Simulation summary

CuCd2V2O8 [P-1, #2] by hybrid DFT (HSE06) → computed band gap 3.59 eV
Sr2EuV2O8 [R-3m, #166] by hybrid DFT (HSE06) → computed band gap 1.65 eV
Tl2MnGaSe4 [I-4] by r²SCAN+rVV10 → computed band gap 0.52 eV
CsCo2PuBr8 [R-3, #148] by r²SCAN+U+rVV10 → computed band gap 1.05 eV